Calculated properties

Compound, Symmetry, System, Theory, Result
orthorhombic La2Ti2O7, No. 36, "(010) facet, terminated by O over LaO", r2SCAN, outer atoms move out from slab middle (O) -0.07 Å
Hf3Ge2, No. 127, "(110) facet, terminated by a half layer of Hf2Ge2 over Ge", r2SCAN, outer atoms move out from slab middle (Ge) -0.03 Å; outer atoms move out from slab middle (Hf) -0.26 Å
C14H18O12S2Zn, No. 2, "(010) facet, terminated by H (out of H3O) over O, H, H2O (out of H3O) and H", r2SCAN+rVV10, outer atoms move out from slab middle (H) -0.33 Å
K3Ta2S11, C2/c, "(001) surface, ending in S (out of KS2) over KS (out of KS2) and K", r2SCAN+rVV10, outer atoms move out from slab middle (S) 0.00 Å